| Compound | System | Functional | avg. 1NN radial relaxation around the defect (+ outward, − inward) [Å] | max. displacement of host atoms [Å] |
|---|---|---|---|---|
| CrB-type NiB | neutral B monovacancy, 24 atoms per supercell | PBE | -0.014 | 0.103 |
| ilmenite-type LiAsO3 | neutral Li monovacancy, 40 atoms per supercell | LDA | 0.034 | 0.104 |